DFT-r2SCAN run on Cs2CrO4 [Cmcm] finished: net magnetic moment μ = 0.00 μ_B/atom
r²SCAN+D4 run on (C2H2N4)(Cl2) [P-1] finished: calculated density = 1.77 g/cm³, ΔE vs. competing phases = 552 meV/atom
DFT-HSE06 run on OsNCl3 [P42nm] finished: computed smallest direct band-gap energy E_g,dir = 1.77 eV
DFT-r2SCAN run on Ni5Be3 [P4/mmm] finished: volume per atom = 9.1 Å3/atom
a search for other structures (r²SCAN+rVV10, from learned potentials' guesses) run on IO2 [P2_1/c] finished: energy of the lowest competing structure found in a search relative to this crystal = 42 meV/atom
r²SCAN+rVV10 run on KB3O5 [P2_12_12_1] finished: heat of formation = -2.58 eV per atom [experimental value: K2B6O10 (phase not stated): formation enthalpy -1107.4 kcal/mol (polycrystal, 298 K, solution calorimetry)]
DFT-r2SCAN run on marcasite FeTe2 [Pnnm] finished: computed smallest direct band-gap energy E_g,dir = 0.90 eV
DFT-r2SCAN run on BaNdMn2O5 [P4/mmm] (remark: 4f moments left out) finished: net magnetic moment μ = 0.00 μ_B/atom
DFT-PBE run on NaBF4 [I-42m] finished: heat of formation = -2.94 eV per atom [experimental value: NaBF4 (Cmcm): formation enthalpy -1844.7 kJ/mol (298 K)]
DFT-r2SCAN run on PtIn2 [Fm-3m] finished: B = 108 GPa, modulus of rigidity = 31 GPa, Young's modulus of elasticity = 86 GPa
DFT-HSE06 run on lithium azide (LiN3) [C2/m] finished: volume per atom = 11.0 Å3/atom
DFT-r2SCAN run on Li2CoOSe [Pmma] finished: current spin polarization along the optimal direction = 0.0 %, maximum altermagnetic spin splitting = 0.00 eV, average altermagnetic spin splitting = 0.000 eV, energy by which the lowest altermagnetic ordering is favored over its best non-AM competitor = -1.4 meV per magnetic atom